Crystal & Symmetry & System & Functional & Remark & Result \\
\hline
Mn3Cr3Te8 & R-3m & Te-site P (next to 3 Cr and 1 Mn), substitution level 1/16 & HSE06 & - & net spin moment of the cell 45 μB; largest spin moment on one atom 4.505 μB \\
In4Al3P3As4 & Cm & Ge substituting for Al (site 2 of 3), 1 in 9 & PBEsol & doubtful & net spin moment of the cell 0.109 μB; largest spin moment on one atom 0.015 μB \\
monoclinic ZrO2 & - & Zr-site Ag, substitution level 1/8 & PBEsol & - & net spin moment of the cell 1 μB; largest spin moment on one atom 0.298 μB \\
MnSb2O6 & P-31m & Bi substituting for Sb, 25% Bi & r²SCAN+rVV10 & - & net spin moment of the cell 10 μB; largest spin moment on one atom 4.414 μB \\
half-Heusler CoNbGe & - & neutral Co interstitial, supercell size: 48 atoms & r²SCAN+rVV10 & doubtful: the moment doesn't fit the electron count, so bands are partly filled on this k-mesh & net spin moment of the cell 2.556 μB; largest spin moment on one atom 1.583 μB \\
Cd4Mg2Se3Te3 & Cm & Mg-site Sb (next to 3 Se and 1 Te), substitution level 1/6 & r2SCAN & - & net spin moment of the cell 1 μB; largest spin moment on one atom 0.389 μB \\
WRh2Co & Ama2 & neutral W-on-Co antisite, 32-atom cell & HSE06 & doubtful & net spin moment of the cell 10.78 μB \\
La3O4At & P4/mmm & La-site Ba (4-fold site), substitution level 1/12 & PBEsol & - & net spin moment of the cell 0.999 μB; largest spin moment on one atom 0.109 μB \\